{"compound": "PbGe8Si3", "space_group": "P3m1", "method": "MACE-MPA-0 (machine-learned potential)", "elastic constant C44 [GPa]": 29.01, "Poisson's ratio (Hill average)": 0.283, "longitudinal speed of sound in a polycrystal [km/s]": 4.769, "transverse speed of sound in a polycrystal [km/s]": 2.624, "elastic Debye temperature [K]": 302.0}
{"compound": "intermetallic Fe7Co", "space_group": "I4/mmm", "method": "SevenNet-0 (machine-learned potential)", "elastic constant C44 [GPa]": 97.22, "Poisson's ratio (Hill average)": 0.291, "longitudinal speed of sound in a polycrystal [km/s]": 4.356, "transverse speed of sound in a polycrystal [km/s]": 2.365, "elastic Debye temperature [K]": 349.1}
{"compound": "YMnC", "space_group": "P42/mmc", "method": "PET-OMat-S (machine-learned potential)", "remark": "not the ground state", "elastic constant C44 [GPa]": 48.75, "Poisson's ratio (Hill average)": 0.280, "longitudinal speed of sound in a polycrystal [km/s]": 5.668, "transverse speed of sound in a polycrystal [km/s]": 3.133, "elastic Debye temperature [K]": 411.0}
{"compound": "Ga2Al4AsBi5", "space_group": "P3m1", "method": "r²SCAN", "elastic constant C44 [GPa]": 23.98, "Poisson's ratio (Hill average)": 0.264, "longitudinal speed of sound in a polycrystal [km/s]": 3.648, "transverse speed of sound in a polycrystal [km/s]": 2.066, "elastic Debye temperature [K]": 218.9}
{"compound": "MgTe (magnesium telluride)", "space_group": "F-43m", "method": "GGA-PBEsol", "elastic constant C44 [GPa]": 16.42, "Poisson's ratio (Hill average)": 0.356, "longitudinal speed of sound in a polycrystal [km/s]": 3.708, "transverse speed of sound in a polycrystal [km/s]": 1.751, "elastic Debye temperature [K]": 182.3}
{"compound": "intermetallic MnCo2Pd9", "space_group": "P4/mmm", "system": "on the lattice of MnCo2Ni9", "method": "PET-OMat-S (machine-learned potential)", "elastic constant C44 [GPa]": 310.1, "Poisson's ratio (Hill average)": 0.366, "longitudinal speed of sound in a polycrystal [km/s]": 8.192, "transverse speed of sound in a polycrystal [km/s]": 3.768, "elastic Debye temperature [K]": 568.7}
{"compound": "YCr2AlO6 (yttrium chromium aluminum oxide)", "space_group": "R3", "method": "HSE", "elastic constant C44 [GPa]": 115.2, "largest spin moment on one atom [μB]": 2.615, "Poisson's ratio (Hill average)": 0.287, "longitudinal speed of sound in a polycrystal [km/s]": 8.258, "transverse speed of sound in a polycrystal [km/s]": 4.510, "elastic Debye temperature [K]": 688.0}
{"compound": "VWMnGe (vanadium tungsten manganese germanide)", "space_group": "F-43m", "method": "SOGGA", "remark": "not the ground state; doubtful", "elastic constant C44 [GPa]": 93.67, "Poisson's ratio (Hill average)": 0.386, "longitudinal speed of sound in a polycrystal [km/s]": 5.392, "transverse speed of sound in a polycrystal [km/s]": 2.325, "elastic Debye temperature [K]": 332.0}
{"compound": "AgAlSiSe4", "space_group": "I-4", "method": "SevenNet-0 (machine-learned potential)", "elastic constant C44 [GPa]": 22.19, "Poisson's ratio (Hill average)": 0.293, "longitudinal speed of sound in a polycrystal [km/s]": 3.499, "transverse speed of sound in a polycrystal [km/s]": 1.893, "elastic Debye temperature [K]": 213.4}
{"compound": "intermetallic TiTcPdAl", "space_group": "F-43m", "method": "vdW-DF2", "elastic constant C44 [GPa]": 78.74, "Poisson's ratio (Hill average)": 0.289, "longitudinal speed of sound in a polycrystal [km/s]": 5.998, "transverse speed of sound in a polycrystal [km/s]": 3.266, "elastic Debye temperature [K]": 432.6}
{"compound": "intermetallic Mo2Al3", "space_group": "I4/mmm", "method": "MACE-MPA-0 (machine-learned potential)", "elastic constant C44 [GPa]": 71.86, "Poisson's ratio (Hill average)": 0.359}
{"compound": "CsHgTlCl6 (cesium mercury thallium chloride)", "space_group": "P312", "method": "PET-MAD-S 1.6 (machine-learned potential)", "elastic constant C44 [GPa]": 6.29, "Poisson's ratio (Hill average)": 0.370, "longitudinal speed of sound in a polycrystal [km/s]": 2.319, "transverse speed of sound in a polycrystal [km/s]": 1.052, "elastic Debye temperature [K]": 107.5}